compound; space group; system; method; remark; result
bare monoclinic HfO2(-111); -; "F atom (in C5HF6O2; bonded to C; F-C 1.34 Å; one of 3 alike) of reacted hexafluoroacetylacetone (enol) (split into C5HF6O2 (on Hf) and H (on O)), coverage 0.76 per nm²"; r2SCAN ΔSCF on r2SCAN+rVV10 geometries; "not checked against measurements; other products may be lower"; "core-level F 1s binding-energy shift (relative to F bonded to C in gaseous Hhfac, F-C 1.35 Å) -0.92 eV; initial-state part of the F 1s shift (relative to F bonded to C in gaseous Hhfac, F-C 1.35 Å) 0.08 eV; final-state (screening) part of the F 1s shift (relative to F bonded to C in gaseous Hhfac, F-C 1.35 Å) -1.00 eV"
aqueous Si–H bond cleavage in Si(OH)3-H by H2O with the assistance of H3PO4; -; 3 further explicit waters, etchant at 1 mol/L, associative path; LC-ωPBE-D3(BJ)/SMD//B3LYP-D4; "this method missed its lab check; in ωB97M-V/SMD it lies below a neighboring minimum, so is no barrier from that side"; Gibbs energy of the first transition state relative to the separated reactants (Si-O forms, 25 °C) 60.5 kJ/mol
Os_Pd in a penta-PdSe2 single layer without substrate; -; -; HSE06; such sites, shapes and spins missed their lab check; "net spin moment (charge +1) 3 μB; distance from the Os atom to its nearest neighbour, Se (charge +1) 2.42 Å; Bader charge of the Os atom (charge +1) 0.63 e; net spin moment (charge 0) 2 μB; distance from the Os atom to its nearest neighbour, Se (charge 0) 2.41 Å; Bader charge of the Os atom (charge 0) 0.49 e"
Si3H8(ads) → SiH3SiH2SiH2(ads) + H(ads) on TaSi2(10-12) (Si termination, I precoverage 6.5 nm⁻²); -; 1.53 nm² cell; harmonic transition-state theory on RPBE//rev-vdW-DF2; "the surface itself rearranges; an adsorbed state may be short-lived; it may split as it lands; the search may have missed a lower arrangement of the layer; the barrier may be far too high, as the top wasn't joined to the reactant; no saddle, as the path falls straight to the products; further bonds break past the saddle; the reactant is unbound in this method, so this means little"; "log10 of the forward rate constant in s⁻¹ (200 °C) -20.1; log10 of the forward rate constant in s⁻¹ (300 °C) -14.8; log10 of the forward rate constant in s⁻¹ (400 °C) -11.0"
amorphous 1:3:6 indium-gallium-zinc oxide; -; "O atom (bonded to 2 Ga and 1 Zn; 3.35 Å from the defect) at an O vacancy holding one H (charge -1; as H on metal; the missing O was bonded to 1 Ga and 3 Zn; nearest metals Zn at 1.5 Å, Ga at 1.7 Å, Zn at 2.0 Å, Zn at 2.3 Å and Ga at 3.5 Å)"; r2SCAN; "such values missed their lab check; a learned potential made the glass; metals trap two of the electrons, and in HSE06 such forms are almost never as stable as charge +1"; "quadrupole coupling C_Q of ¹⁷O 5.67 MHz; field-gradient asymmetry η 0.29"
a regular Ge-Ge bond with added 2 F near the interface of nitrided GeO2 on Ge(001); -; 1.1 Å into the Ge from interface 2; HISS; "one site in one model; not checked against measurements"; "binding energy (positive if bound) relative to 2 free F atoms (charge 0 before and after) 7.04 eV; binding energy (positive if bound) relative to 2 free F atoms (Fermi level at the VBM of Ge) 7.04 eV; binding energy (positive if bound) relative to 2 free F atoms (Fermi level at mid-gap of Ge) 7.04 eV; binding energy (positive if bound) relative to 2 free F atoms (Fermi level at the CBM of Ge) 7.04 eV"
amorphous Ga-Zn oxide (Ga:Zn = 1:5); -; "O atom (bonded to 4 Zn; 3.72 Å from the defect) at an O vacancy (charge 0; the missing O was bonded to 2 Ga and 1 Zn; nearest metals Ga at 1.6 Å, Ga at 1.8 Å, Zn at 2.5 Å, Zn at 3.0 Å and Zn at 3.4 Å)"; r2SCAN; "such values missed their lab check; a learned potential made the glass"; "quadrupole coupling C_Q of ¹⁷O -1.76 MHz; field-gradient asymmetry η 0.89"
clean α-Al2O3(0001) surface; -; ordered monolayer of the phosphonic acid C7H9O3P (R-PO(OH)2 → RPO3H* + H*, R = benzyl, H* on a surface anion), 3.41 molecules per nm², 2 per cell; rev-vdW-DF2; "this kind of calculation missed its lab check; such tilts were far too large; protons moved, so the layer isn't quite the equation's product; includes a rearrangement of the surface"; mean tilt of the tails from the surface normal 64.5 degrees
extra silver atom in CH2-bridged organosilicate glass (SiCOH) with a CH2 bridge fraction of 0.25; -; charge +1, mean over cells; HSE06 on r2SCAN geometries; "not checked against measurements; the glass is a bond-switching model"; barrier to migrate 10 Å from its lowest site 0.72 eV
monoclinic ZrO2; P21/c; Tc on Zr's site, charge 0, spin 3/2, about C1 symmetry, nucleus: Zr with 7 O at 2.05 to 2.26 Å, 3.19 Å from the atom with the most spin; HSE06; not checked against measurements; "quadrupole coupling eQVzz/h of ⁹¹Zr -20.0 MHz; field-gradient asymmetry η 0.37"
amorphous 2:3:1 indium-gallium-zinc oxide; -; "O atom (bonded to 1 In and 3 Ga; 3.94 Å from the defect) at interstitial H (charge -1; as H on metal; nearest metals Zn at 1.7 Å, Ga at 2.0 Å, In at 2.2 Å, In at 2.3 Å and Zn at 2.9 Å)"; LAK on r2SCAN geometries; "such values missed their lab check; a learned potential made the glass; usually not the lowest form at this charge"; quadrupole coupling C_Q of ¹⁷O 2.52 MHz
β-Si3N4(0001) with 6.0 Si-H and 6.0 NH per nm²; -; etch step (*N)2(*NH)SiH + HF(g) → (*N)2(*NH)SiF + H2(g) (HF replacing H), 1.50 nm² cell; transition-state theory on HSE06-D3(BJ)//r2SCAN+rVV10 with a ωB97M-V cluster correction; r2SCAN+rVV10 missed its lab check on barriers; "log10 of the rate of crossing the barrier in s⁻¹ (from the gas at 1 Torr, per free site, 25 °C) -18.4; log10 of the rate of crossing the barrier in s⁻¹ (from the gas at 1 Torr, per free site, 250 °C) -9.4; log10 of the rate of crossing the barrier in s⁻¹ (from the gas at 1 Torr, per free site, 600 °C) -4.5; log10 of the rate constant of crossing the barrier in s⁻¹ (from the adsorbed state, 25 °C) -15.5; log10 of the rate constant of crossing the barrier in s⁻¹ (from the adsorbed state, 250 °C) -3.5; log10 of the rate constant of crossing the barrier in s⁻¹ (from the adsorbed state, 600 °C) 2.9"
GaF3(01-12) with one added GaF3 unit; -; added Ga atom (originally bonded to 6 F) carrying 2 PMe3, 2.01 nm² cell; r2SCAN+rVV10; a state may be metastable; "Bader charge of the Ga atom 1.66 e; total Bader charge of the ligands 0.85 e; outward displacement of the Ga atom 1.01 Å; length of the Ga atom's shortest bond to the surface 1.95 Å; number of the Ga atom's remaining bonds to the surface 2"
silanol-terminated SiO2(101) in the α-cristobalite structure, α_OH = 4.9 OH/nm² (single silanols only); -; "reaction O-WF5* + N2H4 → O-WF4(NHNH2)* + HF (co-reactant's ligand exchange; following O-H* + WF6 → O-WF5* + HF; the grafted W is bonded to one O of the surface), 1.63 nm² cell"; RPBE//r2SCAN+rVV10; not checked against measurements; "adsorption energy before reaction (negative if bound) -0.17 eV; reaction energy (from the separated reactants to the separated products) 1.21 eV; reaction energy (from the separated reactants to the separated products, at the best site found) 0.28 eV; reaction energy (from the separated reactants to the adsorbed products, before desorption) 1.28 eV; desorption energy of the gaseous product -0.07 eV"
Si(100)-(2×1):F with F–Si–Si–F dimers; -; reacted SiH3(NMe2) (split into C2H8FNSi (with F from the slab, with no bond to the surface) and H (on Si)), coverage 0.85 per nm²; r2SCAN on r2SCAN+rVV10 geometries; other products may be lower; shift of the vacuum level by the adsorbate (relative to the adsorbate-free surface) -0.81 eV
bilayer of GaSe-type GaInSe2 (Se-In-Ga-Se from the bottom) on SnSe2 sliding from AbC AccA to AbC BaaB stacking; -; sites lettered from the bottom, anions in capitals, strained to a common lattice; optB86b-vdW; "not checked against measurements; sensitive to the choice of valence shells"; "interlayer binding energy (in AbC AccA stacking) 19.86 meV/Å²; sliding barrier (out of AbC AccA stacking) 22.57 meV per unit cell; sliding barrier per area (out of AbC AccA stacking) 1.748 meV/Å²; sliding barrier (out of AbC BaaB stacking) 11.72 meV per unit cell; peak interlayer shear stress (out of AbC AccA stacking) 348 MPa"